We ran r²SCAN on monoclinic In4Sn (space group C2/m, No. 12) and found that its average Bader volume per In atom is 26.2 Å³ and its average Bader volume per Sn atom is 27.8 Å³.